Computed values

When a Zn atom (bonded to 4 O and 1 H; to 4 O without the defect; 1.84 Å from the defect) at an O vacancy holding one H (charge -1; as H on metal; the missing O was bonded to 2 Ga and 2 Zn; nearest metals Zn at 1.3 Å, Zn at 1.6 Å, Ga at 2.3 Å, In at 2.8 Å and Ga at 3.2 Å) in melt-quenched amorphous InGaZnO4 (quench rate 3 K/ps) is calculated with r2SCAN (remark: not checked against measurements; a learned potential made the glass; it may ionize in a larger cell; metals trap two of the electrons, and in HSE06 such forms are almost never as stable as charge +1; without the cell's charged background, about 0.2 eV higher per unit of positive charge; with the core hole its sign may differ), the initial-state Zn 1s binding-energy shift (relative to its element's mean in the defect-free film) is -0.02 eV and the initial-state Zn 1s binding-energy shift (relative to the same atom without the defect) is 0.04 eV.